DFT results

We ran HSE on sulfur at the phosphorus position (site 2 of 3) in Cu₄P₃Se₄ [P-1] (1 out of 12) and found that its computed gap between the highest occupied and lowest unoccupied levels is 1.063 eV, its total magnetic moment per cell is 1 Bohr magnetons and its largest local spin magnetic moment μ_spin is 0.437 Bohr magnetons. We ran PBEsol+D3(BJ) on a neutral N vacancy (site 2 of 4) in Ga6N4PAs [P3m1] (36-atom cell) and found that its computed gap between the highest occupied and lowest unoccupied levels is 0.000 eV. We ran DD-r2SCANH on phosphorus at the oxygen position (3-fold site) in Mg₂BiAsO₆ [Cmcm] (4.17% P doping) and found that its computed gap between the highest occupied and lowest unoccupied levels is 3.357 eV, its total magnetic moment per cell is 1 Bohr magnetons and its largest local spin magnetic moment μ_spin is 0.355 Bohr magnetons. We ran vdW-DF-C09 on arsenic at the silicon position in stannite Cu₂ZnSiTe₄ (1 out of 4) and found that its computed gap between the highest occupied and lowest unoccupied levels is 0.000 eV. We ran HSE on a neutral Co vacancy in Ca2CoCuN2 [Pmmm] (24-atom cell) and found that its computed gap between the highest occupied and lowest unoccupied levels is 1.377 eV, its total magnetic moment per cell is 3 Bohr magnetons and its largest local spin magnetic moment μ_spin is 2.292 Bohr magnetons. We ran HSE on neutral zinc on the tellurium site (site 3 of 3) in ordered ZnS₀.₂₅Te₀.₇₅ [R3m] (supercell size: 32 atoms) and found that its computed gap between the highest occupied and lowest unoccupied levels is 0.000 eV. When ordered In₀.₈Al₀.₂Sb [I-4m2] is calculated with vdW-DF3-opt2, the computed gap between the highest occupied and lowest unoccupied levels is 0.000 eV. When a 2D sheet of CoTeI is calculated with WC, the computed gap between the highest occupied and lowest unoccupied levels is 0.000 eV.